Computed values

the reaction acac* → CH3C(CH)O* + CH3CO* on Mo(110) (acac: acetylacetonate) was studied in harmonic transition-state theory on RPBE//rev-vdW-DF2, where its log10 k_fwd (s⁻¹) at 200 °C equals 8.9, its log10 k_fwd (s⁻¹) at 300 °C equals 9.7, its log10 k_fwd (s⁻¹) at 400 °C equals 10.2 and its log10 of the backward rate constant in site⁻¹ s⁻¹ at 300 °C and unit coverages equals 4.0.

CH3C(CH)OH* → CH3C(C)OH* + H* on Ru(0001) was studied in harmonic transition-state theory on optB88-vdW//rev-vdW-DF2 (remark: the same calculation in rev-vdW-DF2 missed its lab check on barriers), where its log10 k_fwd (s⁻¹) at 200 °C equals 12.1, its log10 k_fwd (s⁻¹) at 300 °C equals 12.4, its log10 k_fwd (s⁻¹) at 400 °C equals 12.6 and its log10 of the backward rate constant in site⁻¹ s⁻¹ at 300 °C and unit coverages equals 6.9.

Within harmonic transition-state theory on RPBE//rev-vdW-DF2, the reaction Rh(Me-amd)(CO)2* + O* → Rh(CO)2* + CH3NC(CH3)(O)NCH3* on Rh(111) (Me-amd: N,N'-dimethylacetamidinate) (remark: only an estimate, as no saddle converged) is found to have a 200 °C forward rate constant per site at unit coverages, log10(k/s⁻¹) of -6.5, a 300 °C forward rate constant per site at unit coverages, log10(k/s⁻¹) of -3.2, a 400 °C forward rate constant per site at unit coverages, log10(k/s⁻¹) of -0.9 and a log10 of the backward rate constant in site⁻¹ s⁻¹ at 300 °C and unit coverages of 7.2.